Computed values

| compound | system | method | remark | EB(C 1s) (adsorbate-free surface E_vac = 0, calibrated to one experimental line) [eV] |
|---|---|---|---|---|
| clean (001)-oriented monoclinic ZrO2 surface | C atom (in C2H5S; bonded to 3 H and C) of reacted EtSH (split into C2H5S (on Zr) and H (on O)), coverage 0.93 per nm² | r2SCAN ΔSCF on r2SCAN+rVV10 geometries | its lab check passed, but had no case like this; the surface is metastable, as it has a lower form; other products may be lower | 289.94 |